First-principles data

tetragonal lead titanate, Pt(Ti) by r²SCAN -> minimum Pt–O interatomic distance in charge state +1 1.88 Å, platinum displacement from the lattice site in the +1 charge state 0.37 Å, minimum Pt–O interatomic distance in charge state 0 1.97 Å, platinum displacement from the lattice site in the 0 charge state 0.35 Å, minimum Pt–O interatomic distance in charge state -2 2.00 Å, platinum displacement from the lattice site in the -2 charge state 0.24 Å